DFT results

Formula & Space group & System & Functional & Result \\
\hline
Al6W2Ti & No. 21 & - & PBEsol+DMFT & largest lasting magnetic moment of any d shell in the paramagnetic regime 0.344 Bohr magnetons; max. instantaneous d moment 1.673 Bohr magnetons; quasi-particle mass in units of the bare band mass 1.122 \\
Al4CuCo3 & No. 10 & +1.2% uniaxial deformation along [001] & PBEsol+DMFT & largest lasting magnetic moment of any d shell in the paramagnetic regime 0.212 Bohr magnetons; max. instantaneous d moment 1.356 Bohr magnetons; quasi-particle mass in units of the bare band mass 1.391 \\
Pt3RuZr2Si4 & No. 115 & under 20 GPa pressure & PBEsol+DMFT & largest lasting magnetic moment of any d shell in the paramagnetic regime 0.000 Bohr magnetons; max. instantaneous d moment 1.389 Bohr magnetons; quasi-particle mass in units of the bare band mass 1.010 \\
Fe5Pt6Co & No. 65 & - & PBEsol+DMFT & largest lasting magnetic moment of any d shell in the paramagnetic regime 2.626 Bohr magnetons; max. instantaneous d moment 2.843 Bohr magnetons \\
Pd2RuV & No. 123 & - & PBEsol+DMFT & largest lasting magnetic moment of any d shell in the paramagnetic regime 0.262 Bohr magnetons; max. instantaneous d moment 1.916 Bohr magnetons; quasi-particle mass in units of the bare band mass 1.249 \\
Pt3Co2Fe & No. 8 & - & PBEsol+DMFT & largest lasting magnetic moment of any d shell in the paramagnetic regime 2.442 Bohr magnetons; max. instantaneous d moment 2.734 Bohr magnetons \\
PbSb2O6-type NiSb2O6 & - & - & PBEsol+DMFT & largest lasting magnetic moment of any d shell in the paramagnetic regime 1.889 Bohr magnetons; max. instantaneous d moment 1.921 Bohr magnetons \\
NbSi3C4 & No. 38 & under 6 GPa pressure & PBEsol+DMFT & largest lasting magnetic moment of any d shell in the paramagnetic regime 0.111 Bohr magnetons; max. instantaneous d moment 1.637 Bohr magnetons; quasi-particle mass in units of the bare band mass 1.076 \\